Calculated properties

RPBE run on Ni in place of Al at the Σ = 9 (221) symmetric tilt grain boundary (tilt axis [1-10]) in CsCl-type NiAl, boundary-plane supercell of 0.74 nm² containing one antisite atom (remark: not checked against measurements) finished: ΔE_seg for the lowest-energy segregation site, bulk NiAl substitutional reference (negative = attractive) = -0.25 eV